crystal	space group	case	functional	remark	result
adsorbate-free Si(001)-2×1 with SB steps in the rebonded configuration	-	reaction NH3(g) → NH2* + H* (dissociative adsorption) at two neighbouring rebonded atoms at a step's foot (bare Si and bare Si), 4.73 nm² cell	r²SCAN+rVV10	this method missed its lab check on barriers; its electronic state is in doubt; other bonds change too; the steps were kept buckled, though a level form with spins is lower in some methods	activation barrier from the adsorbed state 0.62 eV; relative energy of the transition state (zero = separated reactants) -1.05 eV; reverse barrier height E_b,rev 1.50 eV
monoclinic (P21/c) Hf0.5Zr0.5O2 with Ge on 6.25% of the cation sites	-	stress-free, one quasi-random Hf15Zr15Ge2O64 cell	LDA	not checked against measurements	shortest pseudocubic lattice parameter 5.054 angstrom; b_pc (a_pc ≤ b_pc ≤ c_pc) 5.114 angstrom; longest edge of the pseudocubic cell 5.253 angstrom
bare monoclinic HfO2(-111)	-	reaction Hf(OiPr)2* + iPrOH(g) → Hf(OiPr)3* + H* (on O) at a top Hf atom (originally bonded to 6 O), 1.31 nm² cell	ωB97M-V//r²SCAN+rVV10	not checked against measurements; a state may be metastable; crowded by its periodic images	reaction energy of the ligand's uptake -0.58 eV
oxidation of the Ge–Si bond in the SiGe cluster model Ge(OH)3-SiH3 by H2O2 in aqueous solution	-	3 further explicit waters, etchant at 1 mol/L, multistep oxidation	ωB97M-V/SMD//B3LYP-D4	this method missed its lab check	E_el(reactant complex) − E_el(separated reactants) -43.5 kJ mol⁻¹; electronic energy of TS1 (Si–O bond formation and 2 H transfers) relative to the separated reactants 13.9 kJ mol⁻¹; electronic energy of the first intermediate relative to the separated reactants (with the bond whole) 6.6 kJ/mol; electronic energy of TS2 (Ge-Si bond cleavage and H transfer) relative to the separated reactants 13.4 kJ mol⁻¹; electronic energy of the second intermediate relative to the separated reactants (with the bond broken and nothing in its place) -73.6 kJ/mol; electronic energy of the third transition state relative to the separated reactants (Si-O forms and H transfer) -26.3 kJ/mol
isolated system of one neutral vanadium atom and one neutral yttrium atom	-	lowest electronic state found, relative to the separate atoms	scalar-relativistic r²SCAN	not checked against measurements	pair potential V(r) at r = 0.25 Å 9367.9 eV; pair potential V(r) at r = 0.3 Å 6200.0 eV; pair potential V(r) at r = 0.35 Å 4211.3 eV; pair potential V(r) at r = 0.4 Å 2893.5 eV; pair potential V(r) at r = 0.45 Å 2065.4 eV; pair potential V(r) at r = 0.5 Å 1520.2 eV
(111) twin boundary in MnP-type NiSi with interstitial C	-	one solute atom per 1.14 nm²	GGA-PBEsol	not checked against measurements	E_seg at the most stable site, relative to a bulk NiSi interstitial site (negative = bound) -1.77 eV
the gas-phase reaction MoF5(OH) → MoF5 + OH	-	-	a collision-limit estimate on ωB97M(2)//PBE0-D3(BJ)	not checked against measurements	log10 of the upper-bound first-order rate constant (s⁻¹) in the high-pressure limit at 200 °C -12.9; log10 of the upper-bound first-order rate constant (s⁻¹) in the high-pressure limit at 300 °C -7.5; log10 of the upper-bound first-order rate constant (s⁻¹) in the high-pressure limit at 400 °C -3.7
α-cristobalite SiO2(101) with 4.9 F per nm²	-	etch step (*O)3SiF + HF(g) + HF(g) → (*O)2SiF2 + *OH + HF(g) (HF breaking the Si-O back bond, with a second HF as the proton's relay), 1.63 nm² cell	RPBE//r²SCAN+rVV10	r2SCAN+rVV10 missed its lab check on barriers	energy barrier from the adsorbed reactants to the transition state 1.14 eV; transition state energy E_TS referenced to the free reactants 0.96 eV; backward barrier from the surface-bound products 0.45 eV
star-C4 adsorbed on Al-terminated Al3Ti(110)	-	star-C4: three bare carbon atoms around a fourth	rev-vdW-DF2	-	minimum adsorbate–surface C–Al distance 1.92 angstrom; minimum adsorbate–surface C–Ti distance 2.11 angstrom; longest C–C bond in the adsorbed species 1.46 angstrom
KNbO3 perovskite	-	(001) film at +2% biaxial strain, space group Amm2, pseudocubic axes a ≤ b	r²SCAN+rVV10	not checked against measurements; the cell is polar, so this may be a frozen ferroelectric's response	polarization P from ionic displacements and formal charges 31.7 μC cm⁻²
atomic N adsorbed on TiN(111), with a full layer of O in the places of the next N, and H on one O in three	-	coverage 1.08 per nm²	rev-vdW-DF2	an idealized termination; a bond of the surface opens	shortest N-Ti bond length between adsorbate and surface 1.85 angstrom
anatase TiO2	I41/amd	copper on the titanium site, charge +1, spin 2, about Cs symmetry, nucleus: O with 2 Ti at 1.92 Å and 1 Cu at 1.96 Å, 1.96 Å from the atom with the most spin	r²SCAN on HSE06 geometries	a lower, rearranged state exists	spin-up minus spin-down electron count in the atom's Voronoi cell 0.213 electrons
ligand substitution in aqueous medium ([NbO(OH)3(H2O)2] + C4H6O6 ⇄ [Nb(C4H4O6)(OH)3(H2O)] + 2 H2O)	-	ligand, in any protonation state: L-tartrate	ωB97M-V/SMD//B3LYP-D4 with no outer waters	not checked against measurements, and ωB97M-V/SMD's mean absolute error on binding constants is 8.1 log units	logarithmic equilibrium constant log K at 25 °C 6.5; Δ_rG⦵(25 °C) -37.3 kJ mol⁻¹
an interstitial H2 molecule in amorphous In-Zn oxide (In:Zn = 1:5)	-	mean over sites beside voids	r²SCAN + transition-state theory	a learned potential made the glass; not checked against measurements	log10 rate of the lowest-barrier H2 diffusion hop, in s⁻¹, charge state 0, T = 100 °C 2.4; log10 rate of the lowest-barrier H2 diffusion hop, in s⁻¹, charge state 0, T = 250 °C 5.2; log10 rate of the lowest-barrier H2 diffusion hop, in s⁻¹, charge state 0, T = 400 °C 6.7
surface reaction AlHI2* → AlI2* + H* on the Al-terminated γ-TiAl(110) surface	-	-	harmonic transition-state theory on RPBE//rev-vdW-DF2	-	200 °C forward rate constant, log10(k/s⁻¹) 10.9; 300 °C forward rate constant, log10(k/s⁻¹) 11.3; 400 °C forward rate constant, log10(k/s⁻¹) 11.6; log10 of the reverse rate constant in s⁻¹ at 300 °C, per site at unit coverages 7.7; log10 of the reactive uptake coefficient per gas-surface collision at T = 300 °C 0.0
gas-phase dissociative electron attachment e⁻ + InCl2(SMe) → InCl2⁻ + SMe	-	-	CCSD(T)//ωB97X-D3(BJ)	not checked against measurements	thermochemical threshold at 0 K -0.53 eV
near-interface N dangling bond back-bonded to three Ga atoms in Al2O3/GaN(0001)	-	1.1 Å into the GaN from interface 2, the N face, (000-1), of GaN against Al2O3, total charge 0, reaction: N• + H2 → N-H + H	HSE06	one path at one site in one model; the start was held apart, and is no minimum; the released atom ends up bonded, not free; not checked against measurements	total-energy change from initial to final state -0.84 eV
H loss from cyclic CH2CH2CH2CH2CHCH* to cyclic CH2CH2CH2CHCHCH* and adsorbed H on Si-terminated Mo5Si3(110)	-	-	r²SCAN+rVV10//rev-vdW-DF2	the same calculation in rev-vdW-DF2 missed its lab check	reaction barrier measured from the adsorbed reactant 0.82 eV; E_TS relative to the gas-phase reactant -0.78 eV
indium gallium oxide (amorphous, 1 In per 5 Ga)	-	Ga atom (bonded to 4 O; 3.43 Å from the defect) at an O vacancy (charge 0; the missing O was bonded to 3 Ga; nearest metals Ga at 1.4 Å, Ga at 1.5 Å, Ga at 2.3 Å, Ga at 2.7 Å and Ga at 3.4 Å)	HSE06 on r²SCAN geometries	such values missed their lab check; a learned potential made the glass; includes a lasting rearrangement of the glass	⁷¹Ga quadrupole coupling C_Q (eQV_zz/h) 18.0 MHz
ZrO2:Y,Ga (P21/c monoclinic), Y on 3.12% and Ga on 3.12% of cation sites, compensating vacancies on 1.56% of O sites	-	stress-free, one quasi-random Zr30YGaO63 cell	r²SCAN	not checked against measurements	⟨ε_∞⟩ 4.77
the Σ17 (334)[1-10] symmetric tilt grain boundary in bcc W	-	-	r²SCAN	this method missed its lab check	grain boundary formation energy 2.607 J m-2; interface excess volume per area 0.29 angstrom
the reaction CH3CH2OH* → CH3CH2O* + H* on Rh(111) precovered with 6.0 Cl per nm²	-	1.01 nm² cell	r²SCAN+rVV10//rev-vdW-DF2	the same calculation in rev-vdW-DF2 missed its lab check on clean surfaces' barriers; the slab's lower magnetic state isn't used	reaction barrier measured from the adsorbed reactant 1.18 eV; reverse barrier height, E_b,rev, from products at infinite separation on the surface 0.79 eV; ΔE_TS relative to the clean surface (gas-phase reference for both) 0.23 eV
Ge	-	phosphorus interstitial defect, charge +1, no free-carrier scattering, 1e20 defects/cm³	HSE06 (partly with r²SCAN force constants) + T-matrix and Boltzmann transport	the same calculation in r2SCAN missed its lab check on dopants that give free carriers; from a small supercell, whose images affect the defect strongly	suppression of the phonon thermal conductivity at room temperature 65 %; 300 K thermal resistivity rise due to defects 28 m K/kW
the reaction Mo((CH3)3CN)2(N(CH3)2)2* + H* → Mo((CH3)3CN)2(N(CH3)2)* + HN(CH3)2* on Si-terminated Mo3Si(110)	-	-	harmonic transition-state theory on RPBE//rev-vdW-DF2	a lower path, on which other bonds change too, may exist	200 °C forward rate constant per site at unit coverages, log10(k/s⁻¹) 4.4; 300 °C forward rate constant per site at unit coverages, log10(k/s⁻¹) 6.2; 400 °C forward rate constant per site at unit coverages, log10(k/s⁻¹) 7.5; log10 of the reverse rate constant in s⁻¹ at 300 °C, per site at unit coverages -7.3
gaseous tris(ethylcyclopentadienyl)yttrium (Y(EtCp)3)	-	C atom (bonded to H, 2 C and Y; C-C 1.41 to 1.42 Å, C-Y 2.65 Å; one of 6 alike), isolated molecule	PBEsol ΔSCF on r²SCAN+rVV10 geometries	its lab check passed, but lacked some of these elements	C 1s BE (vs. E_vac, one-point calibration to experiment) 289.47 eV; ΔE_B(C 1s) relative to C bound to 4 H in CH4(g) -1.37 eV
Mg-doped wurtzite ZnO with Mg on 66.7% of cation sites	-	(0001) film at 0% biaxial strain, one quasi-random Mg32Zn16O48 cell, single domain	LDA	not checked against measurements	piezoelectric tensor component e33 1.70 C/m²; piezoelectric tensor component e31 -0.70 C/m²; piezoelectric tensor component e15 -0.46 C/m²; e31,f piezoelectric coefficient of a substrate-clamped film -1.81 C/m²
clean Mo(110)	-	reaction Ru(EtCp)(NC4H4) → Ru(EtCp)* + NC4H4* (Ru(EtCp)(NC4H4) = (ethylcyclopentadienyl)(pyrrolyl)ruthenium), 1.12 nm² cell, gas at 10 Pa	transition-state theory on rev-vdW-DF2//r²SCAN+rVV10	this method missed its lab check on sticking probabilities; a higher saddle may lie on the way; the adsorbed molecule has a nearly broken bond; the product can fall back, so it assumes a further step that takes 1 s	log10 of the net turnover frequency in s⁻¹ at 150 °C, neglecting competing reactions -0.1; log10 of the net turnover frequency in s⁻¹ at 250 °C, neglecting competing reactions -0.1; log10 of the net turnover frequency in s⁻¹ at 350 °C, neglecting competing reactions 0.0; log10 of the net turnover frequency in s⁻¹ at 450 °C, neglecting competing reactions 0.0
zinc-blende ZnS	F-43m	S on Zn's site, charge -1, C1 symmetry, local vibrational mode: the only one, mainly a stretch of S-S	RPBE at r²SCAN's lattice	may depend on the cell's size and k-points	harmonic wavenumber 420 1/cm
clean Ru(0001)	-	reaction MoCl5 → MoCl4* + Cl* at a full inhibitor layer of acetic acid (bound by AcOH → C2H3O2* + ½ H2; 7.6 per nm²), 1.57 nm² cell, gas at 10 Pa	transition-state theory on rev-vdW-DF2//r²SCAN+rVV10	not checked against measurements; a product has no bond to the surface, and might desorb; each molecule is taken to wait as the bound ion; the adsorbed precursor is ionized, so this holds only at about one per cell; the inhibitors move aside, over an unknown barrier; the product can fall back, so it assumes a further step that takes 1 s; with estimated vibrations	log10 of the net turnover frequency in s⁻¹ at 250 °C, neglecting competing reactions -15.1; log10 of the net turnover frequency in s⁻¹ at 400 °C, neglecting competing reactions -14.9; log10 of the net turnover frequency in s⁻¹ at 550 °C, neglecting competing reactions -14.7
otherwise H-covered 4H-SiC(000-1) with bilayer steps	-	reaction C2H2(g) → C2H2* (addition to dangling bonds; one C atom bonds to each site) at an atom of a step's edge and the lower terrace's nearest (bare Si and bare C), 2.62 nm² cell	r²SCAN+rVV10	not checked against measurements	energy change on going from the separated reactants to the product -4.76 eV
aqueous-phase [Ga(C6H4O2)(H2O)4]+	-	octahedral, singlet, ligand bound by 2 phenolic O; ligand, in any protonation state: catecholate	ωB97M-V/SMD//B3LYP-D4 with no outer waters	-	highest occupied MO energy -7.664 eV; E_LUMO (possibly a diffuse state) 0.340 eV; implicit solvation energy -425.0 kJ mol⁻¹; dipole moment relative to the centre of mass 18.94 D
amorphous InGaZnO4 (quenching rate = 270 K/ps) with one O atom replaced by Cl	-	at an O site originally bonded to Ga at 1.84 Å, Zn at 2.05 Å, In at 2.14 Å, Zn at 2.18 Å, Fermi level at the conduction band minimum, against ½Cl2 and ½O2	HSE06 (relaxed in HSE06)	a learned potential made the glass; not checked against measurements; one site in one model	energy required to form the defect in charge state +1 2.67 eV; energy required to form the defect in charge state -1 3.49 eV